Calculations on Co2PtNiSi4 (space group Amm2) with LDA yield a density of states within about 0.2 eV of the Fermi level of 0.547 states/eV per atom and a largest spin moment on one atom of 0.000 μB. With SevenNet-0 (machine-learned potential), we obtain for Ba4Hf3RuO12 (space group P4/mmm) a volume of 15 Å³ per atom. With vdW-DF-cx, we obtain for K2Li2SrP2 (space group R-3m) (biaxially strained by -2% in the (0001) plane) a calculated band gap of 0.0 eV. Calculations on ordered AlP0.4As0.6 (space group I-4m2) with r²SCAN yield a volume of 22 Å³ per atom. Calculations on GeSiC (space group I41md) with LDA yield a formation energy of 0.4 eV per atom. With HSE06+D3, we obtain for Kr (space group Fm-3m) (at 8 GPa) a calculated band gap of 9.3 eV. Experiment gives Kr (solid) at ambient pressure a band gap of 11.6 eV (direct). With BEEF-vdW, we obtain for Au5Bi (space group P2/m) a volume of 21 Å³ per atom. With HSE06, we obtain for MgCdZnHgS4 (space group I-4) a volume of 23 Å³ per atom. Calculations on TlYbS2 (space group P6_3/mmc) with MS2 yield a volume of 25 Å³ per atom. With BEEF-vdW, we obtain for C3H12GaN (space group R3m) a calculated smallest direct gap of 5.655 eV. With HSE06, we obtain for MgMn2B2 (space group I4/mmm) (remark: doubtful: it relaxed to a cell whose proportions differ from the given one's by over 8%) a volume of 12 Å³ per atom. Calculations on CdHfPd2 (space group Fm-3m) with r²SCAN yield a bulk modulus of 154 GPa.